Tl3CuF6 (C2/m); r2SCAN meta-GGA; computed minimum direct band gap 0.79 eV
CaBr2 (No. 12); r2SCAN+rVV10; computed minimum direct band gap 5.05 eV
chalcopyrite CuGaS2; HSE06 hybrid DFT; computed minimum direct band gap 2.15 eV; ρ 4.33 g/cm3; decomposition energy (negative if stable) -103 meV atom⁻¹ [experiment: band gap = 2.5 eV (chalcopyrite), density = 4.35 g/cm³ (gallite, calculated from X-ray cell)]
α-cristobalite GeO2 (No. 92); HSE06 hybrid DFT; computed minimum direct band gap 5.45 eV [experiment: GeO2 (rutile, P42/mnm): band gap = 4.68 eV]